rhombohedral InSe (indium(II) selenide) [R3m], nanosheet, 2L
functional: rev-vdW-DF2
ionization potential: 5.78 eV

rock-salt SrO [Fm-3m], (001) surface, 10.4 Å film
functional: GGA-PBE
electron affinity: 1.19 eV
measured: SrO (Fm-3m): electron affinity = 1 eV

orthorhombic YSc3AlInN6 [Pmm2]
functional: GGA-PBEsol
formation energy: -1.42 eV per atom

stishovite (silicon dioxide), neutral native O interstitial, biaxially strained by -3.6% in the (001) plane, supercell of 24 atoms, silicon-rich
functional: GGA-PBEsol
remark: doubtful: it includes the strain energy of another functional's geometry
formation energy: 9.65 eV

orthorhombic Se (elemental selenium) [Pbam]
functional: GGA-PBE
remark: doubtful
density of states within about 0.4 eV of the Fermi level: 0.426 states/eV per atom

orthorhombic ordered Si0.5Ge0.5O2 [Pnc2], substitutional Ga impurity at the Ge site, on 1 of 4 sublattice sites
functional: PBE+D3(BJ)
net spin moment of the cell: 0.941 μB
largest spin moment on one atom: 0.090 μB

orthorhombic yttrium scandium nitride (YSc2N3) [Immm], (010) surface, film 4.7 angstroms in thickness
functional: GGA-PBEsol
ionization potential: 3.18 eV

monoclinic CDP [P21/m], neutral vacant Cs site, calculated in a cell of 32 atoms
functional: GGA-PBEsol
net spin moment of the cell: 1 μB
largest spin moment on one atom: 0.137 μB

tetragonal NbP (niobium monophosphide) [I41md]
functional: GGA-PBEsol
formation energy: -1.10 eV per atom

ε-Cu3Sn [Pmmn], (100) surface, 6.3 Å film
functional: PET-OMat-S (machine-learned potential)
surface energy: 0.96 J/m²

monoclinic magnesium zinc cadmium oxide (MgZn2Cd2O5) [Cm]
functional: PBE+D3(BJ)
remark: doubtful: it includes the strain energy of another functional's geometry
energy of mixing from MgZn4O5 and MgCd4O5 in the Cm structure: 8.113 meV/atom

CrTaO4 [I41md], (110) surface, 9.3 Å film
functional: GGA-PBE
electron affinity: 5.29 eV

trigonal CSi3 [P3m1]
functional: r2SCAN+rVV10
calculated band gap: 0.00 eV

rhombohedral Pb5S3SeTe(11-20) surface [R3m], film 8.6 angstroms in thickness
functional: HSEsol
calculated band gap: 1.67 eV

trigonal In3As2Sb [P3m1], neutral Sb-on-In antisite defect (next to 4 As), 24-atom supercell, referenced to the pure elements
functional: PBE+D3
remark: doubtful: it includes the strain energy of another functional's geometry
formation energy: 1.37 eV

WTaSi4 [Cmmm], (100) surface, 9.2 Å film
functional: GGA-PBEsol
work function: 4.33 eV